{"compound": "VRh6Ir2", "space_group": "C2/m", "method": "DFT (r2SCAN)", "mean Bader basin volume V_Bader of V [Å3]": 8.8, "mean Bader basin volume V_Bader of Rh [Å3]": 13.9, "mean Bader basin volume V_Bader of Ir [Å3]": 15.7}
{"compound": "CaCuAu3", "space_group": "I4mm", "method": "DFT (r2SCAN)", "mean imaginary part of the interband dielectric function from 800 to 2500 nm": 36}